Q: What does PBE+rVV10L give for the point defect Bi(Te) in Ga4TeSeS2 in P3m1 (1-in-4 replacement) (remark: doubtful: the moment doesn't fit the electron count, so bands are partly filled on this k-mesh)?
A: The net spin moment of the cell is 0.554 μB and the largest spin moment on one atom is 0.138 μB.

Task: estimate the DFT (r2SCAN) result for the neutral point defect V(Zn) (site 4 of 4) in CdZn4S4Se in Imm2 (calculated in a cell of 30 atoms) (remark: doubtful: the moment doesn't fit the electron count, so bands are partly filled on this k-mesh).
Answer: net spin moment of the cell 1.102 μB and largest spin moment on one atom 0.183 μB

Task: estimate the PBE0 result for Ge substituting for Sb in AlGa3Sb4 in P-43m (25% Ge) (remark: doubtful).
Answer: net spin moment of the cell 0.250 μB and largest spin moment on one atom 0.068 μB

Q: What does HSE03 give for Sb substituting for Ge in Ca6SnGeO2 in Fm-3m (1 in 4)?
A: The net spin moment of the cell is 1 μB and the largest spin moment on one atom is 0.028 μB.

Task: estimate the r2SCAN+rVV10 result for the neutral point defect V(O) (site 3 of 3) in chromic anhydride in Ama2 (calculated in a cell of 32 atoms).
Answer: net spin moment of the cell 2 μB

Task: estimate the DFT (r2SCAN) result for the neutral point defect V(Al) in BaAlBO3F2 in P-62c (calculated in a cell of 48 atoms).
Answer: net spin moment of the cell 3 μB and largest spin moment on one atom 0.656 μB

Q: What does DFT (PBE) give for the neutral point defect V(Ge) in GeSiN2O in Cm (calculated in a cell of 30 atoms)?
A: The net spin moment of the cell is 4 μB and the largest spin moment on one atom is 0.392 μB.

Task: estimate the PBE+D3 result for the neutral point defect V(N) (next to 3 Ge) in Si3Ge3N8 in R3 (calculated in a cell of 28 atoms).
Answer: net spin moment of the cell 0.948 μB and largest spin moment on one atom 0.116 μB